DFT results

compound, space group, case, theory, remark, result, experimental value
IrSn, P-3m1, "Be substituting for Ir, 1 in 18", r2SCAN, -, density of states within about 0.4 eV of the Fermi level 0.417 states/eV per atom, -
Mn4Co5Ga, P4/mmm, "Sn substituting for Ga, 1 in 4", N12, -, density of states within about 0.4 eV of the Fermi level 0.816 states/eV per atom; spin polarisation near the Fermi level 65.40 %; net spin moment of the cell 65.22 μB; largest spin moment on one atom 2.777 μB, -
intermetallic ScNbRuRh, F-43m, -, HISS, -, density of states within about 0.4 eV of the Fermi level 0.649 states/eV per atom, -
intermetallic Pt7Cu, Fm-3m, "Co_Cu center, sublattice concentration 1/4", TASK, -, density of states within about 0.4 eV of the Fermi level 1.037 states/eV per atom; spin polarisation near the Fermi level -7.78 %; net spin moment of the cell 5.209 μB; largest spin moment on one atom 2.459 μB, -
intermetallic ScRhIn5, P4/mmm, "Nb_Sc center, sublattice concentration 1/4", r2SCAN, -, density of states within about 0.4 eV of the Fermi level 0.364 states/eV per atom, -
Zr5Ga2Sb (zirconium gallium antimonide), Fmmm, "Ge_Sb center, sublattice concentration 1/4", BEEF-vdW, -, density of states within about 0.4 eV of the Fermi level 1.150 states/eV per atom, -
NbSe2, P63/mmc, -, HSE06+D3(BJ), -, density of states within about 0.4 eV of the Fermi level 0.480 states/eV per atom, -
CaPt4Al6, P-6m2, "Ge substituting for Al (5-fold site), 1 in 18", HSE06, -, density of states within about 0.4 eV of the Fermi level 0.304 states/eV per atom, -
rhombohedral CNi3, -, -, r²SCAN+rVV10, -, density of states within about 0.4 eV of the Fermi level 0.579 states/eV per atom, -
Ir6Pt4NiPd, P-1, -, PBEsol, -, density of states within about 0.4 eV of the Fermi level 1.278 states/eV per atom; shear modulus (Hill average) 149.9 GPa; Young's modulus (Hill average) 389.3 GPa; highest zone-centre vibration of the computed cell 230.1 cm⁻¹; energy of mixing from Ir3Pt2Ni and Ir3Pt2Pd in the C2/m structure 2.364 meV/atom; Poisson's ratio (Hill average) 0.298, -
CoS2 (cobalt sulfide), Pa-3, -, PBEsol, -, density of states within about 0.4 eV of the Fermi level 0.620 states/eV per atom; spin polarisation near the Fermi level 14.05 %; largest spin moment on one atom 0.707 μB, "ordered moment 0.882 μB (pyrite type, single crystal, for Co, 20 K, unpolarised neutron diffraction)"
As3P2SbSc6, C2/m, "Sn_P center, sublattice concentration 1/6", r2SCAN, -, density of states within about 0.4 eV of the Fermi level 0.199 states/eV per atom, -
Sr2CoMoO6, I4/m, "Na substituting for Sr, 1 in 6", r2SCAN, not the ground state; doubtful: two programs disagree under PBEsol, density of states within about 0.4 eV of the Fermi level 0.183 states/eV per atom; spin polarisation near the Fermi level -95.51 %; net spin moment of the cell 10 μB, -
B20 AlPd, -, "vanadium substitutional on palladium, 3.12% V doping", optB88-vdW, doubtful, density of states within about 0.4 eV of the Fermi level 0.319 states/eV per atom, -
Co4AgSe8, I-4m2, -, HSE06, -, density of states within about 0.4 eV of the Fermi level 0.342 states/eV per atom, -
CaLaPt2Ni6B2, P6/mmm, -, r²SCAN+rVV10, "doubtful: the average over energy may be far from the value at the Fermi level itself, and can even change the other way", density of states within about 0.4 eV of the Fermi level 0.400 states/eV per atom, -